RhOF (Pmn2_1)
functional: r2SCAN+U
net moment: 0.0 μB per atom

AlMnF7 (Imma)
functional: r2SCAN
net moment: 0.0 μB per atom

RhLi4H4 (I4/m)
functional: r2SCAN
bulk modulus: 42 GPa

Sc2GeS5 (Imm2)
functional: r2SCAN+rVV10
volume: 21 Å³ per atom

Sn2Cr2S5 (C2/m)
functional: r2SCAN+rVV10
energy of formation: -0.8 eV per atom

Zn2FeScO5 (P63/mmc)
functional: r2SCAN+U
density: 4.98 g/cm³
energy above competing phases: 35 meV/atom

ZrHfNi2S6 (P2/m)
functional: r2SCAN+rVV10
volume: 19 Å³ per atom

AlLiB4C4 (C2/m)
functional: r2SCAN
net moment: 0.0 μB per atom

Cu2Cd3O5 (C2/c), start: HSE06
functional: spin-polarised G0W0@HSE06
margin from the conduction edge up to the lowest empty d level by G0W0 from HSE06: 1.75 eV

SnZnSr (P6_3/mmc)
functional: r2SCAN
energy given off on taking up N2: 0.24 eV per molecule
mass that the first step takes up as N2: 5.2 %

Cr2FeO6 (P4_2/mnm)
functional: r2SCAN+U
density: 4.85 g/cm³
states at Fermi level: 0.39 per eV per atom

CoLa2SrO6 (P-1)
functional: r2SCAN+U
energy of formation: -2.8 eV per atom